Calculated properties

formula; symmetry; theory; hyperbolic bandwidth [eV]; average imaginary part of the interband relative permittivity (800–2500 nm)
P₂Sc₃Te; P3̄m1; r2SCAN; 0.48; 9.3
scandium nickel boride (ScNi₂B₂); I4/mmm; r2SCAN; 0.00; 50
intermetallic Y₃Rh₂AgIn₃; P6̄2m; r2SCAN; 0.00; 31
intermetallic PrCd₂; P6/mmm; r2SCAN; 0.00; 27
ordered Mg₀.₅Zn₀.₅Zr; P4mm; r2SCAN; 0.00; 41
gold indium antimonide (AuInSb); P3m1; r²SCAN+rVV10; 0.00; 41
Sc2MgPd; P4/mmm; r2SCAN; 0.00; 28
Y2MgRh4Ga3; P-4m2; r2SCAN; 0.00; 37
Hg; P6/mmm; r2SCAN; 0.16; 13
La4PdPt2; C2/m; r2SCAN; 0.00; 38
intermetallic Y₃Ga₁₂Al; P4/mmm; r2SCAN; 0.00; 79
vanadium nickel germanide (V₂Ni₈Ge); C2/m; r2SCAN; 0.00; 58
intermetallic Ca₂Pt₂Sn₃; C2/m; r2SCAN; 0.00; 35
CeTl2Sn; P4/mmm; r2SCAN; 0.00; 51
intermetallic Sc₆Cu₅Zn; Cmmm; r2SCAN; 0.00; 22
barium gold indium germanide (BaAuInGe₂); I4mm; r2SCAN; 0.51; 28
intermetallic CaSc₄Au₅; P4/mmm; r2SCAN; 0.00; 24
PSeSn₂; R3̄m; r2SCAN; 0.00; 4.0
intermetallic Hf₂NbNi; P4/mmm; r2SCAN; 0.00; 60
palladium tin antimonide (Pd₂SnSb); Pbcm; r2SCAN; 0.00; 37
Ca2Pd2Ga3; C2/m; r2SCAN; 0.00; 33
ordered BaPt₂In₀.₅Ga₁.₅; P4̄m2; r2SCAN; 0.00; 36
intermetallic Pd₂AgAu₃; P4/mmm; r2SCAN; 0.00; 24
intermetallic Y₂FeCo₃; P6₃/mmc; r2SCAN; 0.00; 42